Formula & Symmetry & Method & Excess enthalpy over a mechanical mixture of Imm2 Ag$_{2}$GeTe$_{3}$ and Imm2 Ag$_{2}$SiTe$_{3}$ [meV atom⁻¹] \\
\hline
Ag$_{4}$SiGeTe$_{6}$ & Cm & r²SCAN+rVV10 & -1.148 \\